Calculated properties

r2SCAN meta-GGA predicts that Ni3In [P63/mmc] has a density of 9.52 g/cm³, an energy above competing phases of 51 meV/atom and a states at Fermi level of 0.65 per eV per atom. r2SCAN meta-GGA gives half-Heusler TiPtGe [No. 216] (temperature: 900, carriers: holes, doping: 19) a mobility of holes at 900 K by AMSET along the second-best axis of 16 cm²/(V s), a share of polar phonons in the pure crystal's scattering of holes at 900 K of 90 %, a rate at which polar phonons scatter holes in the pure crystal at 900 K of 69.4 per ps, a mobility with 10¹⁹ holes per cm³ at 900 K by AMSET of 14 cm²/(V s), a conductivity with 10¹⁹ holes per cm³ at 900 K by AMSET of 23 S/cm and a peak power factor with holes at 900 K by AMSET along the best axis of 52.3 μW/(cm K²). r2SCAN meta-GGA predicts that LiAsTeO6 [No. 163] has a net moment of 0.00 μB/atom. a symmetry test for piezoelectricity predicts that Ca3FeRhO6 [No. 167] has a largest harvesting figure e31,f²/ε of 0.0 GPa, a hydrostatic piezoelectric coefficient of 0.0 pC/N, a largest piezoelectric shear coefficient of 0.0 pC/N and a largest coupling of a shear thickness vibration of 0.0 %. HSE06 hybrid DFT gives GaBr2 [Pnna] a theoretical band gap of 4.34 eV. HSE06 hybrid DFT gives BaSiO3 [No. 2] a theoretical band gap of 5.94 eV. r2SCAN meta-GGA predicts that Na5UO5 [No. 12] has a bulk modulus of 70 GPa. r2SCAN meta-GGA gives O3-type NaCrS2 an energy of formation of -1.27 eV/atom. r2SCAN meta-GGA gives Cu2GeTeSe2 [Imm2] a transmittance of daylight through a film 10 nm thick of 47 %, a plasmonic quality −ε1/ε2 at 633 nm of 0.00, a reflectance at 633 nm of 29 %, a contrast of the reflectance between polarisations at 633 nm of 9 points, a mean ε2 of the transitions between bands from 800 to 2500 nm of 8.7 and a mean absorption of a small sphere in water from 700 to 1350 nm of 5.1 μm² per μm³. r2SCAN meta-GGA gives CdAl4Sb4S(0001) surface [No. 160] (remark: may be polar) a surface energy of 0.79 J/m2. r2SCAN+rVV10 predicts that MgPdBi2 [No. 129] has an energy of formation of -0.22 eV/atom. r2SCAN meta-GGA gives Ta6W5Ir [No. 71] a density of 18.30 g/cm³, an energy above competing phases of 18 meV/atom, a cohesive energy of 8.11 eV/atom and a states at Fermi level of 0.43 per eV per atom.